Calculated properties

At the r2SCAN shifted to the HSE06 gap level, KSc(SO₄)₂ (#164) shows a refractive index at long wavelengths of 1.58, an electronic permittivity of 2.49, a refractive index at 589 nm of 1.59, a birefringence at long wavelengths of 0.011, a birefringence at 589 nm of 0.011 and a Abbe number of 56. Measurements on KSc(SO4)2 (phase not stated) find a refractive index of 1.528 (single crystal, at 589 nm, in the basal plane, crystals regarded as uniaxial positive).
At the r2SCAN shifted to the HSE06 gap level, LaCeTaN₄ (#63) shows a refractive index at long wavelengths of 3.34, an electronic permittivity of 11.2, a refractive index at 589 nm of 3.74, a birefringence at long wavelengths of 0.125, a birefringence at 589 nm of 0.718 and an onset of direct absorption at 1 per μm of 1.20 eV.
According to r2SCAN shifted to the HSE06 gap, Cs₂MgH₄ (#62) has a refractive index at long wavelengths of 1.67, an electronic permittivity of 2.79, a refractive index at 589 nm of 1.71, a birefringence at long wavelengths of 0.007, a birefringence at 589 nm of 0.007 and a Abbe number of 23.
According to r2SCAN shifted to the HSE06 gap, Na₂BePH (#11) has a refractive index at long wavelengths of 2.32, an electronic permittivity of 5.40, a refractive index at 589 nm of 2.65, a birefringence at long wavelengths of 0.312, a birefringence at 589 nm of 0.584 and an onset of direct absorption at 1 per μm of 2.66 eV.
According to r2SCAN+rVV10 shifted to the HSE06 gap, C₂₂H₃₂N₂NiO₁₀ (#1) has a refractive index at long wavelengths of 1.67, an electronic permittivity of 2.78, a refractive index at 589 nm of 1.69, a birefringence at long wavelengths of 0.144, a birefringence at 589 nm of 0.158 and a Abbe number of 39.
According to r2SCAN+rVV10 shifted to the HSE06 gap, TlCeSe2 (R-3m) has a refractive index at long wavelengths of 2.53, an electronic permittivity of 6.41, a refractive index at 589 nm of 2.72, a birefringence at long wavelengths of 0.005, a birefringence at 589 nm of 0.037 and an onset of direct absorption at 1 per μm of 2.22 eV.
At the r2SCAN+U shifted to the HSE06 gap level, Na2Ni2B12O21 (C2/c) shows a refractive index at long wavelengths of 1.60, an electronic permittivity of 2.57, a refractive index at 589 nm of 1.61, a birefringence at long wavelengths of 0.053, a birefringence at 589 nm of 0.054 and a Abbe number of 75.
At the r2SCAN shifted to the HSE06 gap level, Bi₂MgZrO₆ (#146) shows a refractive index at long wavelengths of 2.26, an electronic permittivity of 5.11, a refractive index at 589 nm of 2.34, a birefringence at long wavelengths of 0.048, a birefringence at 589 nm of 0.060 and a Abbe number of 22.
According to r2SCAN shifted to the HSE06 gap, BaMgBe₂(BO₃)₂F₂ (#165) has a refractive index at long wavelengths of 1.63, an electronic permittivity of 2.67, a refractive index at 589 nm of 1.64, a birefringence at long wavelengths of 0.038, a birefringence at 589 nm of 0.039 and a Abbe number of 85.
According to r2SCAN shifted to the HSE06 gap, Ba8Sr3CaW4O24 (P-1) has a refractive index at long wavelengths of 2.03, an electronic permittivity of 4.13, a refractive index at 589 nm of 2.08, a birefringence at long wavelengths of 0.013, a birefringence at 589 nm of 0.013 and a Abbe number of 28.
According to r2SCAN shifted to the HSE06 gap, NaAuS₃ (#15) has a refractive index at long wavelengths of 2.32, an electronic permittivity of 5.40, a refractive index at 589 nm of 2.50, a birefringence at long wavelengths of 0.546, a birefringence at 589 nm of 0.684 and an onset of direct absorption at 1 per μm of 2.77 eV.
According to r2SCAN+rVV10 shifted to the HSE06 gap, OsO₄ (#15) has a refractive index at long wavelengths of 2.12, an electronic permittivity of 4.48, a refractive index at 589 nm of 2.20, a birefringence at long wavelengths of 0.009, a birefringence at 589 nm of 0.011 and a Abbe number of 20.
According to r2SCAN+rVV10 shifted to the HSE06 gap, Er2H2IBr3 (P3m1) has a refractive index at long wavelengths of 2.16, an electronic permittivity of 4.66, a refractive index at 589 nm of 2.23, a birefringence at long wavelengths of 0.059, a birefringence at 589 nm of 0.073 and a Abbe number of 22.
According to r2SCAN+rVV10 shifted to the HSE06 gap, PuH₂Br (#166) has a refractive index at long wavelengths of 2.15, an electronic permittivity of 4.61, a refractive index at 589 nm of 2.22, a birefringence at long wavelengths of 0.082, a birefringence at 589 nm of 0.110 and a Abbe number of 20.
At the r2SCAN+U shifted to the HSE06 gap level, Cs₂KV₂F₇ (#139) shows a refractive index at long wavelengths of 1.56, an electronic permittivity of 2.43, a refractive index at 589 nm of 1.57, a birefringence at long wavelengths of 0.005, a birefringence at 589 nm of 0.006 and a Abbe number of 60.
At the r2SCAN+rVV10 shifted to the HSE06 gap level, Rb₂NaSrCl₅ (#36) shows a refractive index at long wavelengths of 1.60, an electronic permittivity of 2.56, a refractive index at 589 nm of 1.62, a birefringence at long wavelengths of 0.012, a birefringence at 589 nm of 0.013 and a Abbe number of 49.